Computed values

Crystal & Symmetry & System & Method & Remark & Result \\
\hline
Ba$_2$BiO$_6$Ta & Pmm2, orthorhombic & (100) biaxial strain, ε = +1.5% & PET-OMAD-S (machine-learned potential) & - & strain-induced change in total energy 2.441 meV atom⁻¹; average in-plane stress (tensile positive) 1.461 GPa \\
HfN$_3$Nb$_2$ & I4/mmm, tetragonal & under uniaxial strain of +2% in the [001] direction & PET-MAD-S 1.6 (machine-learned potential) & - & strain-induced change in total energy 4.663 meV atom⁻¹; stress along the uniaxial loading direction (positive for tension) 6.643 GPa \\
cubic BaO$_3$Zr & Pm-3m, cubic & under uniaxial strain of +1.6% in the [111] direction & DFT (LDA) & - & strain-induced change in total energy 2.476 meV atom⁻¹; stress along the uniaxial loading direction (positive for tension) 3.582 GPa \\
Si2GeO6 & C2 & -3% biaxial strain in the (001) plane, other dimensions held & vdW-DF2 & - & strain-induced change in total energy 9.075 meV atom⁻¹; average in-plane stress (tensile positive) -3.931 GPa \\
GaO$_8$P$_2$Sc & P-4, tetragonal & (001) biaxial strain, ε = +1% & HSEsol & doubtful: it includes the strain energy of another functional's geometry & strain-induced change in total energy 0.023 meV atom⁻¹ \\
GeMg$_2$O$_6$Ti & R3, rhombohedral & (0001) biaxial strain, ε = +1.5% & rigid-ion Morse (force field) & - & strain-induced change in total energy 6.077 meV atom⁻¹; average in-plane stress (tensile positive) 6.189 GPa \\
MgO$_4$Zn$_3$ & I-42m, tetragonal & ε$_{biax}$ = +3% in the (100) plane, all other strains zero & DFT (r2SCAN) & - & strain-induced change in total energy 18.78 meV atom⁻¹; average in-plane stress (tensile positive) 7.975 GPa \\
Sb2Te3 & R-3m & -1% biaxial strain in the (0001) plane & r2SCAN+D3(BJ) & - & strain-induced change in total energy 1.626 meV atom⁻¹; average in-plane stress (tensile positive) -0.790 GPa \\
BiS$_4$V & P2/m, monoclinic & under uniaxial strain of -0.75% in the [010] direction & PBE+D3(BJ) & - & strain-induced change in total energy 0.414 meV atom⁻¹; stress along the uniaxial loading direction (positive for tension) -0.778 GPa \\
AlNbO$_4$ & Cmmm, orthorhombic & (010) biaxial strain, ε = +1.6% & DFT (PBE) & - & strain-induced change in total energy 8.441 meV atom⁻¹; average in-plane stress (tensile positive) 8.081 GPa \\
GeSi & R-3m, rhombohedral & (11-20) biaxial strain, ε = -0.5% & Tersoff (force field) & - & strain-induced change in total energy 0.643 meV atom⁻¹; average in-plane stress (tensile positive) -0.966 GPa \\
Al$_2$AsP & Cm, monoclinic & (001) biaxial strain, ε = -1.6% & GFN1-xTB (tight binding) & - & strain-induced change in total energy 5.138 meV atom⁻¹; average in-plane stress (tensile positive) -2.456 GPa \\